Computed values

- Co$_2$HfP$_{12}$ (#15): PBE net magnetization 0.00 μ_B/atom